Calculated properties

An O atom (bonded to 2 In and 2 Ga; 2.66 Å from the defect) at an O vacancy holding one H (charge +1; as H on metal; the missing O was bonded to 1 In and 2 Ga; nearest metals Ga at 2.0 Å, In at 2.1 Å, Ga at 3.0 Å, Ga at 3.1 Å and Ga at 3.6 Å) in amorphous In-Ga oxide (In:Ga = 1:5) was studied in LAK on r2SCAN geometries (remark: such values missed their lab check; a learned potential made the glass), where its ¹⁷O C_Q equals -4.55 MHz.
An O atom (bonded to 2 In and 1 Zn; 3.40 Å from the defect) at an O vacancy holding one H (charge -1; as H on metal; the missing O was bonded to 2 In and 2 Zn; nearest metals Zn at 1.8 Å, Zn at 1.9 Å, In at 2.4 Å, In at 3.1 Å and Zn at 3.5 Å) in amorphous In-Ga-Zn oxide (In:Ga:Zn = 2:1:3) was studied in LAK on r2SCAN geometries (remark: such values missed their lab check; a learned potential made the glass; the structure isn't a minimum in HSE06; it may ionize in a larger cell; metals trap two of the electrons, and in HSE06 such forms are almost never as stable as charge +1), where its ¹⁷O C_Q equals 5.37 MHz.
Within HSE06 on r2SCAN geometries, an O atom (bonded to 4 Zn; 2.91 Å from the defect) at interstitial H (charge +1; as a hydroxyl; nearest metals Zn at 2.3 Å, Zn at 2.3 Å, Zn at 2.6 Å, Zn at 2.6 Å and Zn at 2.7 Å) in amorphous In-Zn-O with In:Zn = 1:5 (remark: such values missed their lab check; a learned potential made the glass) is found to have a ¹⁷O C_Q of -2.81 MHz.
Within HSE06 on r2SCAN geometries, an O atom (bonded to 4 In; 2.78 Å from the defect) at an O vacancy (charge 0; the missing O was bonded to 3 In and 1 Zn; nearest metals In at 1.6 Å, In at 2.1 Å, In at 2.4 Å, Zn at 2.7 Å and In at 3.7 Å) in amorphous In-Zn oxide (In:Zn = 2:1) (remark: such values missed their lab check; a learned potential made the glass; it may ionize in a larger cell) is found to have a ¹⁷O C_Q of 3.28 MHz.
Within LAK on r2SCAN geometries, an O atom (bonded to 2 Ga and 2 Zn at 1.86 to 2.22 Å) in amorphous oxide with a metal composition of In:Ga:Zn = 1:4:1 (melt-quench model no. 5, without defects) (remark: such values missed their lab check; a learned potential made the glass) is found to have a ¹⁷O C_Q of 3.60 MHz.
An O atom (bonded to 2 In and 2 Ga; to 1 In and 2 Ga without the defect; 3.60 Å from the defect) at interstitial H (charge +1; as a hydroxyl; nearest metals Ga at 2.5 Å, Ga at 2.6 Å, Ga at 2.6 Å, Zn at 2.7 Å and In at 2.8 Å) in amorphous oxide with a metal composition of In:Ga:Zn = 2:3:1 was studied in HSE06 on r2SCAN geometries (remark: such values missed their lab check; a learned potential made the glass; the sign means little, as η is near 1), where its ¹⁷O C_Q equals 2.83 MHz.
Within r2SCAN meta-GGA, an O atom (bonded to 2 Ga and 1 Zn; 3.99 Å from the defect) at interstitial H (charge +1; as a hydroxyl; nearest metals Ga at 2.4 Å, Zn at 2.6 Å, Ga at 2.6 Å, Zn at 3.1 Å and Ga at 3.1 Å) in amorphous Ga-Zn-O with Ga:Zn = 5:1 (remark: such values missed their lab check; a learned potential made the glass; includes a lasting rearrangement of the glass) is found to have a ¹⁷O C_Q of 6.55 MHz and an asymmetry parameter η of the electric field gradient tensor of 0.41.
Within LAK on r2SCAN geometries, an O atom (bonded to 2 Ga and 1 Zn at 1.86 to 2.02 Å) in amorphous In-Ga-Zn oxide (In:Ga:Zn = 1:3:6) (defect-free, quenched sample 7) (remark: such values missed their lab check; a learned potential made the glass) is found to have a ¹⁷O C_Q of 5.33 MHz.